Ru2Cu (#155) was studied in r2SCAN+D3(BJ)+SOC, where its mean density of states in a window of roughly ±0.2 eV centred on EF equals 1.220 states/eV per atom.